First-principles data

Pt<sub>3</sub>GeSi<sub>2</sub> in C222, no. 21; AM05 (remark: doubtful); atomic volume 15.8 Å³/atom
Sr2GeO4 in P21/m, at 2 GPa; r2SCAN meta-GGA; atomic volume 15.2 Å³/atom